Crystal, Symmetry, Case, Method, e²qQ/h of ²⁷Al [MHz], Local spin population from Voronoi analysis [electrons]
wurtzite AlN, P63mc, "Cr on Al's site, charge -1, spin 2, about C3v symmetry, nucleus: Al with 4 N at 1.85 to 1.91 Å, 3.08 Å from the atom with the most spin, mean of 3 alike", DD-PBE0 on HSE06 geometries, -2.07, 0.004
α-aluminum(III) oxide, "R-3c, no. 167", "defect pair of a substitutional Zr impurity at the Al site and a substitutional Zr impurity at the Al site, charge -1, spin 1/2, about Ci symmetry, nucleus: Al with 6 O at 1.82 to 1.99 Å, 3.24 Å from the atom with the most spin, mean of 2 alike", DD-PBE0 on HSE06 geometries, -4.32, 0.005